Calculated properties

r2SCAN + harmonic transition-state theory gives Ar_{i} diffusion in Si1 Ti1 (Pnma, #62) (in a 1 bar argon atmosphere, along [010] where transport is fastest, solute assumed to remain dilute and form no compounds) (remark: not checked against measurements; the small cell strains the interstitial, raising its energy; the small cell strains the saddle, raising its energy; one hop wasn't confirmed by a DFT saddle, so a barrier may be higher) a log10 permeability in atoms/(m·s) at 100 °C of -143.4, a log10 permeability in atoms/(m·s) at 400 °C of -72.7 and a log10 permeability in atoms/(m·s) at 800 °C of -39.9.

PBEsol + harmonic transition-state theory on rescaled r2SCAN geometries and vibrations predicts that He_{i} diffusion in C1 Ta1 (Fm-3m, #225) (exposed to helium at 1 bar, assuming the solute remains dilute and no compound precipitates) (remark: not checked against measurements; the barrier differs much at the rougher settings that chose the path) has a log10 permeability in atoms/(m·s) at 100 °C of -73.6, a log10 permeability in atoms/(m·s) at 400 °C of -33.5 and a log10 permeability in atoms/(m·s) at 800 °C of -15.0.

PBEsol + harmonic transition-state theory on rescaled r2SCAN geometries and vibrations gives B_{i} diffusion in Al1 C1 Ta2 (P63/mmc, #194) (stable site: B in place of C, C pushed out, fastest path inside the (001) plane, 1 bar partial pressure of both B2H6 and H2, dilute, no compound forming) (remark: not checked against measurements; the lowest interstitial has a host atom off its site, which may take a high barrier to reach; in the undisturbed crystal it would dissolve less, bind to vacancies more strongly and perhaps move faster; reaching this path from the most stable site may cost more; beyond the dilute limit, so only a formal value) a log10 permeability in atoms/(m·s) at 800 °C of 17.4.

r2SCAN+rVV10 + harmonic transition-state theory on rescaled r2SCAN geometries and vibrations gives P_{i} diffusion in Si2 Ti1 (Cmcm, #63) (in its stable configuration P displaces Si and occupies its site, along [001], where diffusion is fastest, P2 pressure of 1 bar, dilute limit assumed, compound formation neglected) (remark: not checked against measurements; the lowest interstitial has a host atom off its site, which may take a high barrier to reach; in the undisturbed crystal it would dissolve less, bind to vacancies more strongly and perhaps move faster; one saddle of the network is mostly a move of host atoms, with an assumed prefactor; a lower path may have been missed; reaching this path from the most stable site may cost more) a log10 permeability in atoms/(m·s) at 100 °C of -40.3, a log10 permeability in atoms/(m·s) at 400 °C of -14.8 and a log10 permeability in atoms/(m·s) at 800 °C of -2.8.

r2SCAN + harmonic transition-state theory gives Br migration by the interstitial mechanism in OsAl (Pm-3m) (under 1 bar each of HBr and H2, as if the solution stayed dilute and no compound formed) (remark: not checked against measurements; the small cell strains the interstitial, raising its energy; the small cell strains the saddle, raising its energy) a log10 permeability in atoms/(m·s) at 100 °C of -116.8, a log10 permeability in atoms/(m·s) at 400 °C of -57.2 and a log10 permeability in atoms/(m·s) at 800 °C of -29.5.

r2SCAN+rVV10 + harmonic transition-state theory on rescaled r2SCAN geometries and vibrations gives B_{i} diffusion in Si2 V1 (P6222, #180) (∥ [001] (fastest axis), P_B2H6 = P_H2 = 1 bar, dilute behavior assumed, formation of compound phases excluded) (remark: not checked against measurements; reaching this path from the most stable site may cost more) a log10 permeability in atoms/(m·s) at 100 °C of -21.0 and a log10 permeability in atoms/(m·s) at 400 °C of 0.7.

RPBE + harmonic transition-state theory on rescaled r2SCAN geometries and vibrations gives Cl migration by the interstitial mechanism in ZrB2 (P6/mmm) (in the fastest direction, along [001], under 1 bar each of HCl and H2, as if the solution stayed dilute and no compound formed) (remark: not checked against measurements) a log10 permeability in atoms/(m·s) at 100 °C of -159.3, a log10 permeability in atoms/(m·s) at 400 °C of -80.6 and a log10 permeability in atoms/(m·s) at 800 °C of -44.1.

r2SCAN+rVV10 + harmonic transition-state theory on rescaled r2SCAN geometries and vibrations predicts that C_{i} diffusion in Al1 N2 Ti1 (I41/amd, #141) (stable site: C in place of N, N pushed out, fastest path inside the (001) plane, 1 bar partial pressure of both CH4 and H2, dilute, no compound forming) (remark: not checked against measurements) has a log10 permeability in atoms/(m·s) at 100 °C of -75.0, a log10 permeability in atoms/(m·s) at 400 °C of -29.4 and a log10 permeability in atoms/(m·s) at 800 °C of -8.0.

r2SCAN + harmonic transition-state theory gives Br_{i} diffusion in N1 Ta1 (P-6m2, #187) (parallel to [001], the direction of highest diffusivity, in 1 bar HBr + 1 bar H2, treated as a dilute solid solution with no compound phases, at equilibrium Br replaces one N and pushes it off its site) (remark: not checked against measurements; the small cell strains the interstitial, raising its energy; the small cell strains the saddle, raising its energy; a lower path may have been missed; reaching this path from the most stable site may cost more) a log10 permeability in atoms/(m·s) at 100 °C of -223.0, a log10 permeability in atoms/(m·s) at 400 °C of -116.0 and a log10 permeability in atoms/(m·s) at 800 °C of -66.5.

PBEsol + harmonic transition-state theory on rescaled r2SCAN geometries and vibrations gives O_{i} diffusion in B2 Ta1 (P6/mmm, #191) (along the fastest axis, which lies in the (001) plane, O2 pressure of 1 bar, dilute-solution approximation, ignoring compound phases) (remark: not checked against measurements; the real crystal is probably full of vacancies, unlike this ideal one; a lower path may have been missed) a log10 permeability in atoms/(m·s) at 100 °C of -16.9, a log10 permeability in atoms/(m·s) at 400 °C of -1.6 and a log10 permeability in atoms/(m·s) at 800 °C of 5.5.

RPBE + harmonic transition-state theory on rescaled r2SCAN geometries and vibrations predicts that Cl_{i} diffusion in Al1 C1 Ti2 (P63/mmc, #194) (along the fastest axis, which lies in the (001) plane, Cl2 pressure of 1 bar, dilute-solution approximation, ignoring compound phases) (remark: not checked against measurements; one saddle of the network is mostly a move of host atoms, with an assumed prefactor; a lower path may have been missed) has a log10 permeability in atoms/(m·s) at 100 °C of -12.3, a log10 permeability in atoms/(m·s) at 400 °C of 1.2 and a log10 permeability in atoms/(m·s) at 800 °C of 7.6.

r2SCAN + harmonic transition-state theory predicts that Cl_{i} diffusion in Al2 Pt1 (Fm-3m, #225) (ground state Cl on a Pt site with the Pt atom pushed out, 1 bar Cl2, dilute limit, no compound formation) (remark: not checked against measurements; the lowest interstitial has a host atom off its site, which may take a high barrier to reach; in the undisturbed crystal it would dissolve less, bind to vacancies much more strongly and perhaps move faster; an unconverged hop may be higher; reaching this path from the most stable site may cost more) has a log10 permeability in atoms/(m·s) at 100 °C of -17.9, a log10 permeability in atoms/(m·s) at 400 °C of -1.7 and a log10 permeability in atoms/(m·s) at 800 °C of 5.8.

r2SCAN+rVV10 + harmonic transition-state theory on rescaled r2SCAN geometries and vibrations predicts that I migration by the interstitial mechanism in Ti2N (P42/mnm) (in the fastest direction, along [001], under 1 bar each of HI and H2, as if the solution stayed dilute and no compound formed) (remark: not checked against measurements; the lowest interstitial has a host atom off its site, which may take a high barrier to reach; in the undisturbed crystal it would dissolve less, bind to vacancies more strongly and perhaps move faster; the small cell strains the interstitial, raising its energy; the small cell strains the saddle, raising its energy; one saddle of the network is mostly a move of host atoms, with an assumed prefactor; reaching this path from the most stable site may cost more) has a log10 permeability in atoms/(m·s) at 100 °C of -81.7, a log10 permeability in atoms/(m·s) at 400 °C of -38.2 and a log10 permeability in atoms/(m·s) at 800 °C of -17.9.

r2SCAN + harmonic transition-state theory gives P_{i} diffusion in Pt (Fm-3m, #225) (at 1 bar P2, assuming a dilute solution and no compound formation) (remark: not checked against measurements; run without spin, though r2SCAN would give the crystal moments; the small cell strains the saddle, raising its energy) a log10 permeability in atoms/(m·s) at 800 °C of 14.4.

r2SCAN + harmonic transition-state theory predicts that Br_{i} diffusion in Mo1 N1 (Pnma, #62) (in its stable configuration Br displaces N and occupies its site, along [010], where diffusion is fastest, Br2 pressure of 1 bar, dilute limit assumed, compound formation neglected) (remark: not checked against measurements; the defect's cell may have distorted, which slightly raises its energy; the small cell strains the interstitial, raising its energy; the small cell strains the saddle, raising its energy; the barrier along one axis is at rougher settings; one hop wasn't confirmed by a DFT saddle, so a barrier may be higher; a lower path may have been missed) has a log10 permeability in atoms/(m·s) at 100 °C of -156.2, a log10 permeability in atoms/(m·s) at 400 °C of -79.2 and a log10 permeability in atoms/(m·s) at 800 °C of -43.4.

r2SCAN + harmonic transition-state theory gives F_{i} diffusion in C1 Nb1 (Fm-3m, #225) (F_C at rest (C ejected), p(HF) = p(H2) = 1 bar, infinite dilution, compound formation suppressed) (remark: not checked against measurements; the defect's cell may have distorted, which slightly raises its energy; one saddle of the network is mostly a move of host atoms, with an assumed prefactor) a log10 permeability in atoms/(m·s) at 100 °C of -65.4, a log10 permeability in atoms/(m·s) at 400 °C of -28.5 and a log10 permeability in atoms/(m·s) at 800 °C of -11.3.

r2SCAN+rVV10 + harmonic transition-state theory on rescaled r2SCAN geometries and vibrations gives F_{i} diffusion in B2 Ti1 (P6/mmm, #191) (direction of maximum diffusivity, lying in (001), in 1 bar HF + 1 bar H2, extrapolated from the dilute limit ignoring compound formation) (remark: not checked against measurements) a log10 permeability in atoms/(m·s) at 100 °C of -85.4, a log10 permeability in atoms/(m·s) at 400 °C of -39.5 and a log10 permeability in atoms/(m·s) at 800 °C of -18.1.

r2SCAN + harmonic transition-state theory gives O migration by the interstitial mechanism in Ta2C (P-3m1) (in the fastest direction, within the (001) plane, under 1 bar each of H2O and H2, as if the solution stayed dilute and no compound formed) (remark: not checked against measurements; one saddle of the network is mostly a move of host atoms, with an assumed prefactor) a log10 permeability in atoms/(m·s) at 100 °C of -5.0, a log10 permeability in atoms/(m·s) at 400 °C of 6.2 and a log10 permeability in atoms/(m·s) at 800 °C of 11.5.

PBEsol + harmonic transition-state theory on rescaled r2SCAN geometries and vibrations gives Cl_{i} diffusion in N1 Nb2 (P-31m, #162) (stable site: Cl in place of N, N pushed out, fastest path inside the (001) plane, 1 bar partial pressure of Cl2, dilute, no compound forming) (remark: not checked against measurements; the lowest interstitial has a host atom off its site, which may take a high barrier to reach; in the undisturbed crystal it would dissolve less, bind to vacancies more strongly and perhaps move faster; the small cell strains the saddle, raising its energy; reaching this path from the most stable site may cost more) a log10 permeability in atoms/(m·s) at 100 °C of -46.7, a log10 permeability in atoms/(m·s) at 400 °C of -18.4 and a log10 permeability in atoms/(m·s) at 800 °C of -5.3.

r2SCAN + harmonic transition-state theory predicts that B_{i} diffusion in C1 W1 (P-6m2, #187) (B pushing C off its site, fastest direction lying in (001), partial pressures of B2H6 and H2 both 1 bar, treated as dilute with compound formation neglected) (remark: not checked against measurements; a lower path may have been missed) has a log10 permeability in atoms/(m·s) at 100 °C of -43.9.

RPBE + harmonic transition-state theory on rescaled r2SCAN geometries and vibrations gives O_{i} diffusion in Al1 N1 Ti2 (P63/mmc, #194) (direction of maximum diffusivity, lying in (001), in 1 bar H2O + 1 bar H2, extrapolated from the dilute limit ignoring compound formation) (remark: not checked against measurements; one saddle of the network is mostly a move of host atoms, with an assumed prefactor; beyond the dilute limit, so only a formal value) a log10 permeability in atoms/(m·s) at 100 °C of 11.5, a log10 permeability in atoms/(m·s) at 400 °C of 15.4 and a log10 permeability in atoms/(m·s) at 800 °C of 17.5.

r2SCAN + harmonic transition-state theory gives C_{i} diffusion in Au (Fm-3m, #225) (exposed to CH4 and H2 at 1 bar each, extrapolated from infinite dilution, ignoring compound formation) (remark: this method missed its lab check on diffusivities) a log10 permeability in atoms/(m·s) at 100 °C of -50.2, a log10 permeability in atoms/(m·s) at 400 °C of -15.3 and a log10 permeability in atoms/(m·s) at 800 °C of 1.1.

PBEsol + harmonic transition-state theory on rescaled r2SCAN geometries and vibrations gives F migration by the interstitial mechanism in Ta4N5 (I4/m) (on the way F takes a site of N and pushes that atom out, in the fastest direction, along [001], under 1 bar each of HF and H2, as if the solution stayed dilute and no compound formed) (remark: not checked against measurements; one hop wasn't confirmed by a DFT saddle, so a barrier may be higher) a log10 permeability in atoms/(m·s) at 100 °C of -69.7, a log10 permeability in atoms/(m·s) at 400 °C of -30.7 and a log10 permeability in atoms/(m·s) at 800 °C of -12.4.

PBEsol + harmonic transition-state theory on rescaled r2SCAN geometries and vibrations gives Cl_{i} diffusion in Si3 Ti5 (P63/mcm, #193) (along the fastest direction [001], p(Cl2) = 1 bar, assuming a dilute solution and no compound formation) (remark: not checked against measurements; one saddle of the network is mostly a move of host atoms, with an assumed prefactor; beyond the dilute limit, so only a formal value) a log10 permeability in atoms/(m·s) at 100 °C of 3.5, a log10 permeability in atoms/(m·s) at 400 °C of 9.4 and a log10 permeability in atoms/(m·s) at 800 °C of 12.2.

r2SCAN + harmonic transition-state theory predicts that B migration by the interstitial mechanism in Mo3Si (Pm-3n) (under 1 bar each of B2H6 and H2, as if the solution stayed dilute and no compound formed) (remark: not checked against measurements) has a log10 permeability in atoms/(m·s) at 100 °C of -22.5, a log10 permeability in atoms/(m·s) at 400 °C of 0.0 and a log10 permeability in atoms/(m·s) at 800 °C of 10.5.

r2SCAN+rVV10 + harmonic transition-state theory on rescaled r2SCAN geometries and vibrations predicts that P migration by the interstitial mechanism in RhSi (Pnma) (at rest P takes a site of Si and pushes that atom out, in the fastest direction, along [010], under 1 bar each of PH3 and H2, as if the solution stayed dilute and no compound formed) (remark: not checked against measurements; the lowest interstitial has a host atom off its site, which may take a high barrier to reach; in the undisturbed crystal it would dissolve less, bind to vacancies more strongly and perhaps move faster; one saddle of the network is mostly a move of host atoms, with an assumed prefactor; one hop wasn't confirmed by a DFT saddle, so a barrier may be higher; reaching this path from the most stable site may cost more) has a log10 permeability in atoms/(m·s) at 100 °C of -22.7, a log10 permeability in atoms/(m·s) at 400 °C of -2.6 and a log10 permeability in atoms/(m·s) at 800 °C of 6.8.

RPBE + harmonic transition-state theory on rescaled r2SCAN geometries and vibrations predicts that N_{i} diffusion in Ta (Im-3m, #229) (at 1 bar N2, assuming a dilute solution and no compound formation) (remark: the same calculation in r2SCAN missed its lab check on diffusivities; beyond the dilute limit, so only a formal value) has a log10 permeability in atoms/(m·s) at 100 °C of 29.2, a log10 permeability in atoms/(m·s) at 400 °C of 24.2 and a log10 permeability in atoms/(m·s) at 800 °C of 22.0.

RPBE + harmonic transition-state theory on rescaled r2SCAN geometries and vibrations predicts that S_{i} diffusion in Co1 Si1 (P213, #198) (exposed to H2S and H2 at 1 bar each, extrapolated from infinite dilution, ignoring compound formation) (remark: not checked against measurements; the small cell strains the interstitial, raising its energy; the small cell strains the saddle, raising its energy) has a log10 permeability in atoms/(m·s) at 100 °C of -76.1, a log10 permeability in atoms/(m·s) at 400 °C of -33.9 and a log10 permeability in atoms/(m·s) at 800 °C of -14.3.

r2SCAN+rVV10 + harmonic transition-state theory on rescaled r2SCAN geometries and vibrations predicts that S_{i} diffusion in Ti (P63/mmc, #194) (direction of maximum diffusivity, lying in (001), in 1 bar H2S + 1 bar H2, extrapolated from the dilute limit ignoring compound formation) (remark: not checked against measurements; beyond the dilute limit, so only a formal value) has a log10 permeability in atoms/(m·s) at 100 °C of 31.8, a log10 permeability in atoms/(m·s) at 400 °C of 26.6 and a log10 permeability in atoms/(m·s) at 800 °C of 24.3.

RPBE + harmonic transition-state theory on rescaled r2SCAN geometries and vibrations predicts that N_{i} diffusion in Al1 C1 V2 (P63/mmc, #194) (along the fastest axis, which lies in the (001) plane, N2 pressure of 1 bar, dilute-solution approximation, ignoring compound phases) (remark: not checked against measurements; one saddle of the network is mostly a move of host atoms, with an assumed prefactor) has a log10 permeability in atoms/(m·s) at 100 °C of -4.2, a log10 permeability in atoms/(m·s) at 400 °C of 5.6 and a log10 permeability in atoms/(m·s) at 800 °C of 10.2.

r2SCAN + harmonic transition-state theory predicts that S_{i} diffusion in Al1 Ni3 (Pm-3m, #221) (at 1 bar S2, assuming a dilute solution and no compound formation) (remark: not checked against measurements; run without spin, though r2SCAN would give the crystal moments) has a log10 permeability in atoms/(m·s) at 100 °C of -15.3, a log10 permeability in atoms/(m·s) at 400 °C of -0.5 and a log10 permeability in atoms/(m·s) at 800 °C of 6.4.

PBEsol + harmonic transition-state theory on rescaled r2SCAN geometries and vibrations predicts that S_{i} diffusion in Al3 Ni2 (P-3m1, #164) (stable site: S in place of Ni, Ni pushed out, fastest path inside the (001) plane, 1 bar partial pressure of S2, dilute, no compound forming) (remark: not checked against measurements; the lowest interstitial has a host atom off its site, which may take a high barrier to reach; in the undisturbed crystal it would dissolve less, bind to vacancies more strongly and perhaps move faster; one saddle of the network is mostly a move of host atoms, with an assumed prefactor; reaching this path from the most stable site may cost more) has a log10 permeability in atoms/(m·s) at 100 °C of 4.5, a log10 permeability in atoms/(m·s) at 400 °C of 10.5 and a log10 permeability in atoms/(m·s) at 800 °C of 13.3.